DFT results

* PbSi$_{6}$C$_{3}$Ge$_{4}$ (space group R3m, no. 160): PET-MAD-S 1.6 (machine-learned potential) bulk modulus 98 GPa
* LuS2 (space group C2/m): DFT-PBEsol bulk modulus 80 GPa